Calculated properties

Compound; Space group; Method; Volume [Å³ per atom]
K4Ba8SbAs3O4; P1; r2SCAN+rVV10; 29